Simulation summary

Q: What does r²SCAN+rVV10 give for GdBi₃ in No. 194?
A: The equilibrium crystal shape (ECS) elongation is 1.14, the flatness of the crystal's equilibrium form is 1, the surface area fraction of the dominant form on the equilibrium crystal shape is 43 %, the area-weighted mean surface energy from the Wulff construction is 0.557 J/m², the E_form (5 nm NP) is -0.279 eV/atom and the particle sphericity from the Wulff construction is 0.94.

Task: estimate the DFT-r2SCAN result for MnFe₃Al₄ in No. 123.
Answer: equilibrium crystal shape (ECS) elongation 1.1, flatness of the crystal's equilibrium form 1, area-weighted mean surface energy from the Wulff construction 1.646 J/m² and E_form (5 nm NP) -0.082 eV/atom

Q: What does r²SCAN+rVV10 give for Sr2Fe2O5 in Pbam?
A: The equilibrium crystal shape (ECS) elongation is 1.12, the flatness of the crystal's equilibrium form is 1.06, the area-weighted mean surface energy from the Wulff construction is 1.249 J/m², the E_form (5 nm NP) is -2.316 eV/atom and the particle sphericity from the Wulff construction is 0.93.

Q: What does DFT-r2SCAN give for Zr₃InN in No. 63?
A: The equilibrium crystal shape (ECS) elongation is 1.02, the flatness of the crystal's equilibrium form is 1.07, the surface area fraction of the dominant form on the equilibrium crystal shape is 27 %, the area-weighted mean surface energy from the Wulff construction is 1.785 J/m², the E_form (5 nm NP) is -0.799 eV/atom and the particle sphericity from the Wulff construction is 0.95.

Q: What does DFT-r2SCAN give for GdNi₃ in No. 166?
A: The equilibrium crystal shape (ECS) elongation is 1, the flatness of the crystal's equilibrium form is 1.084, the area-weighted mean surface energy from the Wulff construction is 1.76 J/m², the E_form (5 nm NP) is -0.130 eV/atom and the particle sphericity from the Wulff construction is 0.97.

Q: What does DFT-r2SCAN give for Zr₂N in No. 141?
A: The equilibrium crystal shape (ECS) elongation is 1.02, the flatness of the crystal's equilibrium form is 1, the surface area fraction of the dominant form on the equilibrium crystal shape is 45 %, the area-weighted mean surface energy from the Wulff construction is 1.975 J/m², the E_form (5 nm NP) is -1.106 eV/atom and the particle sphericity from the Wulff construction is 0.90.

Q: What does r²SCAN+rVV10 give for Ba₃Y₂O₆ in No. 139?
A: The equilibrium crystal shape (ECS) elongation is 1.01, the flatness of the crystal's equilibrium form is 1, the surface area fraction of the dominant form on the equilibrium crystal shape is 51 %, the area-weighted mean surface energy from the Wulff construction is 0.85 J/m², the E_form (5 nm NP) is -3.168 eV/atom and the particle sphericity from the Wulff construction is 0.914.

Q: What does r²SCAN+rVV10 give for ZrPt₈ in No. 139?
A: The equilibrium crystal shape (ECS) elongation is 1.07, the flatness of the crystal's equilibrium form is 1, the surface area fraction of the dominant form on the equilibrium crystal shape is 50 %, the area-weighted mean surface energy from the Wulff construction is 2.30 J/m², the E_form (5 nm NP) is -0.259 eV/atom and the particle sphericity from the Wulff construction is 0.94.

Task: estimate the r²SCAN+rVV10 result for Cu₂HgGeTe₂S₂ in No. 5.
Answer: equilibrium crystal shape (ECS) elongation 1, flatness of the crystal's equilibrium form 1.084, surface area fraction of the dominant form on the equilibrium crystal shape 20 %, area-weighted mean surface energy from the Wulff construction 0.49 J/m², E_form (5 nm NP) -0.135 eV/atom and particle sphericity from the Wulff construction 0.95

Task: estimate the r²SCAN+rVV10 result for YAgCd2 in Cmcm.
Answer: equilibrium crystal shape (ECS) elongation 1.06, flatness of the crystal's equilibrium form 1.06, surface area fraction of the dominant form on the equilibrium crystal shape 25 %, area-weighted mean surface energy from the Wulff construction 1.17 J/m², E_form (5 nm NP) -0.098 eV/atom and particle sphericity from the Wulff construction 0.96

Task: estimate the r²SCAN+rVV10 result for Cu₈Sn in No. 139.
Answer: equilibrium crystal shape (ECS) elongation 1.04, flatness of the crystal's equilibrium form 1, surface area fraction of the dominant form on the equilibrium crystal shape 44 %, area-weighted mean surface energy from the Wulff construction 1.566 J/m², E_form (5 nm NP) 0.183 eV/atom and particle sphericity from the Wulff construction 0.95

Task: estimate the DFT-r2SCAN result for Ti₈Mo₂Rh in No. 12.
Answer: equilibrium crystal shape (ECS) elongation 1.02, flatness of the crystal's equilibrium form 1.01, surface area fraction of the dominant form on the equilibrium crystal shape 18.7 %, area-weighted mean surface energy from the Wulff construction 2.17 J/m², E_form (5 nm NP) 0.075 eV/atom and particle sphericity from the Wulff construction 0.96